DFT results

trigonal Mn3SeTe2 (space group P-3m1, trigonal), neutral Te-on-Mn antisite defect (next to 6 Te), 24-atom cell, from the pure elements | PET-OMat-S (machine-learned potential) | energy of formation 1.0 eV
trigonal K2Sb2ZrS6 (space group P-3, trigonal), neutral missing Sb atom, 33-atom cell, from the pure elements | r²SCAN (remark: doubtful: it includes the strain energy of another functional's geometry) | energy of formation 2.4 eV
TiP-type ZrAs, neutral As-on-Zr antisite defect, 32-atom cell, Zr-rich | GGA-PBE | energy of formation 5.7 eV
NaNO2 (space group Imm2), neutral O vacancy, 32-atom cell, from the pure elements | GGA-PBEsol | energy of formation 3.0 eV
tetragonal CuRh2Se4 (space group I41/amd, tetragonal), neutral Rh-on-Se antisite defect, 28-atom cell, from the pure elements | GGA-PBEsol | energy of formation 3.2 eV
trigonal YInAlN3 (space group P3m1, trigonal), neutral missing N atom (next to 3 Al and 3 Y), 24-atom cell, from the pure elements | AM05 (remark: doubtful: it includes the strain energy of another functional's geometry) | energy of formation 4.1 eV
orthorhombic WMo3Se8 (space group Pmm2, orthorhombic), neutral Se-on-Mo antisite defect (site 1 of 3), 24-atom cell, from the pure elements | PET-OMat-S (machine-learned potential) (remark: doubtful: it includes the strain energy of another functional's geometry) | energy of formation 4.8 eV
trigonal Mg3Li2Au (space group P-3m1, trigonal), neutral missing Mg atom (8-fold site), 36-atom cell, from the pure elements | PET-OMAD-S (machine-learned potential) | energy of formation 1.0 eV
trigonal In4Te2SeS (space group P3m1, trigonal), neutral missing Te atom (site 2 of 2), 32-atom cell, from the pure elements | PBE+D3 (remark: doubtful: it includes the strain energy of another functional's geometry) | energy of formation 1.6 eV
WGeSi (space group I4mm), neutral W vacancy, 27-atom cell, from the pure elements | GGA-PBEsol | energy of formation 2.4 eV
cubic Li2LaAl (space group Fm-3m, cubic), neutral La-on-Al antisite defect, 32-atom cell, from the pure elements | optB88-vdW (remark: doubtful: it includes the strain energy of another functional's geometry) | energy of formation 2.6 eV
triclinic ScInN2 (space group P-1, triclinic), neutral missing N atom (next to 4 In and 2 Sc), 24-atom cell, from the pure elements | DFT-LDA (remark: doubtful: it includes the strain energy of another functional's geometry) | energy of formation 2.2 eV
orthorhombic PtSi (space group Pnma, orthorhombic), neutral H interstitial, 32-atom cell, Si-rich | GGA-PBEsol (remark: doubtful: it includes the strain energy of another functional's geometry) | energy of formation 1.3 eV
rhombohedral MgGeSSe (space group R3m, rhombohedral), neutral missing Ge atom, 28-atom cell, from the pure elements | GGA-PBEsol (remark: doubtful: it includes the strain energy of another functional's geometry) | energy of formation 1.0 eV
trigonal In2GaSb3 (space group P3m1, trigonal), neutral missing Sb atom (next to 3 Ga and 1 In), 24-atom cell, from the pure elements | r²SCAN | energy of formation 2.7 eV
monoclinic MgCdZn2O4 (space group Pm, monoclinic), neutral H interstitial, 32-atom cell, from the pure elements | PBEsol+D3 (remark: doubtful: it includes the strain energy of another functional's geometry) | energy of formation 0.2 eV
rhombohedral MoB2, neutral missing B atom (site 1 of 2), 24-atom cell, Mo-rich | SevenNet-l3i5 (machine-learned potential) | energy of formation 1.2 eV
Pb2SSe (space group R-3m), neutral Se vacancy, 28-atom cell, from the pure elements | GGA-PBEsol | energy of formation 2.2 eV
hexagonal TaNbC2 (space group P-6m2, hexagonal), neutral missing Ta atom, 36-atom cell, from the pure elements | MACE-MPA-0 (machine-learned potential) | energy of formation 4.1 eV
InGaP2 (space group R-3m), neutral P vacancy, 28-atom cell, from the pure elements | GGA-PBEsol | energy of formation -0.2 eV
willemite-II Si3N4, neutral missing Si atom, 28-atom cell, N-rich | PBE+D3 (remark: doubtful: it includes the strain energy of another functional's geometry) | energy of formation 7.5 eV
fluorite-type PtAl2 (space group Fm-3m), neutral Pt vacancy, 48-atom cell, Pt-rich | GGA-PBEsol (remark: doubtful: it includes the strain energy of another functional's geometry) | energy of formation 3.7 eV
trigonal ScIn2Al3N6 (space group P3m1, trigonal), neutral O interstitial, 36-atom cell, from the pure elements | MACE-MPA-0 (machine-learned potential) | energy of formation -1.1 eV
monoclinic GeSnO4 (space group P21/c, monoclinic), neutral missing Sn atom, 36-atom cell, from the pure elements | MACE-MPA-0 (machine-learned potential) | energy of formation 10.7 eV